AlB2-type ZrB2 (P6/mmm) | N12 | average DOS within approximately ±0.4 eV of the Fermi level 0.107 states/eV per atom | direction-averaged ωp 4.403 eV | ωp (basal plane) 4.484 eV | unscreened plasma frequency along c 4.235 eV | product of resistivity and electron mean free path, averaged over directions 22.92 10⁻¹⁶ Ω m² | bulk resistivity × MFP, basal plane 22.02 10⁻¹⁶ Ω m²
In5GaS8 (I-4) | r2SCAN | average DOS within approximately ±0.4 eV of the Fermi level 0.251 states/eV per atom
In2Al5N4As3 (Cm), fixed In2Ga5N4As3 cell | r2SCAN | average DOS within approximately ±0.4 eV of the Fermi level 0.065 states/eV per atom
Ag2CuAuGa8 (I4/mmm) | r²SCAN+rVV10 | average DOS within approximately ±0.4 eV of the Fermi level 0.286 states/eV per atom
MgTa3B8 (P6/mmm) | PBEsol | average DOS within approximately ±0.4 eV of the Fermi level 0.242 states/eV per atom | Hill-averaged shear modulus GH 199.1 GPa | Hill Young's modulus EH 471.6 GPa | C11 599.1 GPa | C12 83.99 GPa | C13 124.6 GPa
TiW4 (P-1) | LDA | average DOS within approximately ±0.4 eV of the Fermi level 0.636 states/eV per atom
Li2HfZn3 (P4/mmm) | r2SCAN | average DOS within approximately ±0.4 eV of the Fermi level 0.458 states/eV per atom
Sc2TiZnN (P4/mmm) | LDA (VWN) | average DOS within approximately ±0.4 eV of the Fermi level 0.636 states/eV per atom
Hf2TaWS4Se4 (C2/m) | LDA | average DOS within approximately ±0.4 eV of the Fermi level 0.473 states/eV per atom
V2Ni4Al3Ga3 (I4/mmm) | r2SCAN | average DOS within approximately ±0.4 eV of the Fermi level 0.493 states/eV per atom
Pt8Pd2ZnHg (I4/mmm), fixed Pt8Ni2ZnHg cell | LDA | average DOS within approximately ±0.4 eV of the Fermi level 1.104 states/eV per atom
NiBiSe (Pmn21) | rVV10 | average DOS within approximately ±0.4 eV of the Fermi level 0.589 states/eV per atom
TiIrAl2 (Cmmm) | PBEsol (remark: doubtful: it relaxed to a cell whose proportions differ from the given one's by over 8%) | average DOS within approximately ±0.4 eV of the Fermi level 0.632 states/eV per atom | highest Γ-point phonon frequency of the simulation cell 385.2 cm⁻¹
Sc6As2PSe3 (C2/m) | r2SCAN | average DOS within approximately ±0.4 eV of the Fermi level 0.404 states/eV per atom
ZrTi3Te8 (R-3m), under uniaxial strain of -1% in the [1-100] direction | rVV10 | average DOS within approximately ±0.4 eV of the Fermi level 0.516 states/eV per atom | strain energy 0.413 meV per atom | stress along the uniaxial loading direction (positive for tension) -0.590 GPa
HfTi5N6 (P-6m2) | HISS | average DOS within approximately ±0.4 eV of the Fermi level 0.235 states/eV per atom
Sc4Te7Se (P1) | PBEsol | average DOS within approximately ±0.4 eV of the Fermi level 0.230 states/eV per atom | highest Γ-point phonon frequency of the simulation cell 246.7 cm⁻¹ | mixing enthalpy with respect to C2/m ScSe2 and C2/m ScTe2 18.92 meV per atom
Ti2TaAlC2 (P63mc) | r2SCAN | average DOS within approximately ±0.4 eV of the Fermi level 0.314 states/eV per atom
ZrTaAlC (Cm) | rev-vdW-DF2 | average DOS within approximately ±0.4 eV of the Fermi level 0.357 states/eV per atom
LaCuGa3 (Fmm2) | SG4 | average DOS within approximately ±0.4 eV of the Fermi level 0.316 states/eV per atom
Ge4S5Se3 (Pm), fixed Pt4S5Se3 cell | OFR2 | average DOS within approximately ±0.4 eV of the Fermi level 0.191 states/eV per atom
BaSrCuO2Se (I4/mmm) | vdW-DF3-opt1 | average DOS within approximately ±0.4 eV of the Fermi level 0.344 states/eV per atom
Nb2GaB (Cm) | HISS | average DOS within approximately ±0.4 eV of the Fermi level 0.268 states/eV per atom
Ti4S2Se5Te (P3m1) | r²SCAN+rVV10 | average DOS within approximately ±0.4 eV of the Fermi level 0.353 states/eV per atom
CoAlSi (P4/nmm) | HSE06 | average DOS within approximately ±0.4 eV of the Fermi level 0.319 states/eV per atom | highest Γ-point phonon frequency of the simulation cell 488.4 cm⁻¹
La2Rh3Ni (R-3m) | PBEsol | average DOS within approximately ±0.4 eV of the Fermi level 0.625 states/eV per atom | Hill-averaged shear modulus GH 45.14 GPa | Hill Young's modulus EH 122.8 GPa | C11 220.3 GPa | C12 109.8 GPa | C13 105.9 GPa
LaY2AlN (P4/mmm) | HSE06 | average DOS within approximately ±0.4 eV of the Fermi level 0.328 states/eV per atom
SnGe2 (C2/m) | LDA | average DOS within approximately ±0.4 eV of the Fermi level 0.076 states/eV per atom
HfMoSn2S8 (C2/m) | PBEsol | average DOS within approximately ±0.4 eV of the Fermi level 0.450 states/eV per atom
NaCl-type InAs | rev-vdW-DF2 | average DOS within approximately ±0.4 eV of the Fermi level 0.542 states/eV per atom
CoCu2Al3 (C2/m) | LDA | average DOS within approximately ±0.4 eV of the Fermi level 0.376 states/eV per atom
Ti6Ga2BC (Fm-3m) | WC | average DOS within approximately ±0.4 eV of the Fermi level 0.632 states/eV per atom